CrVO4 [C2] / r2SCAN+U / maximum local magnetic moment: 2.39 μB / magnetic polarization J: 0.00 T / lowest energy among non-FM spin configurations, referenced to FM: -10 meV per magnetic atom [measured: CrVO4 (Cmcm): ordered moment = 2.1 μB (for Cr, 4.2 K)]
Lu4Ag4O9 [Cm] / DFT-r2SCAN / maximum local magnetic moment: 0.68 μB / magnetic polarization J: 0.00 T / lowest energy among non-FM spin configurations, referenced to FM: -28.9 meV per magnetic atom
KNa3FeO5 [P-1] / r2SCAN+U / maximum local magnetic moment: 2.61 μB / magnetic polarization J: 0.00 T / lowest energy among non-FM spin configurations, referenced to FM: -23 meV per magnetic atom
MoSCl3 [C2/c] / r2SCAN+U+rVV10 / maximum local magnetic moment: 1.39 μB / magnetic polarization J: 0.00 T / lowest energy among non-FM spin configurations, referenced to FM: -202 meV per magnetic atom